Calculations on TiNiAs(001) surface (Pnma, no. 62) (10.6 Å film) with DFT (PBEsol) yield a work function Φ of 3.92 eV.
Calculations on Lu(Ba) (6-fold site) in palmierite-type Ba3Nb2O8 (1 in 12) with HSE06 hybrid DFT (remark: doubtful) yield a net spin magnetization integrated over the cell of 0.000 μB and a largest on-site spin moment of 0.000 μB.
With SevenNet-l3i5 (machine-learned potential), we obtain for Fe7InN2 (Fm-3m, no. 225) a volume of 11.0 Å³/atom.
Calculations on Mo(W) in WFePt2 (P4/mmm, no. 123) (1 in 8) with r2SCAN meta-GGA yield a DOS within ~0.4 eV of EF of 0.531 states/eV per atom, a spin polarisation near the Fermi level of -26.02 %, a net spin magnetization integrated over the cell of 28.07 μB and a largest on-site spin moment of 3.210 μB.
Calculations on Cu(Mn) in Mn2Rh3Sb (P-3m1, no. 164) (1 in 12) with DFT (PBEsol) yield a cell length a of 4.335 angstrom, a lattice parameter c of 5.345 angstrom, an average distance from the impurity site to the 14 nearest atoms of 2.832 angstrom and a ΔV_atom/V_atom of -0.523 %.
Calculations on V(O)^{0} (next to 4 Ga) in ZnGa5O8 (I-4m2, no. 119) (28-atom cell, from the pure elements) with SOGGA (remark: doubtful: it includes the strain energy of another functional's geometry) yield a formation energy of 4.09 eV.
With r2SCAN+SOC, we obtain for NbV4Pt5(110) surface (P4/mmm, no. 123) (7.6 Å film) a work function Φ of 4.74 eV.
With r2SCAN meta-GGA, we obtain for HfZrTaSe6 (P3m1, no. 156) a DOS within ~0.4 eV of EF of 0.265 states/eV per atom.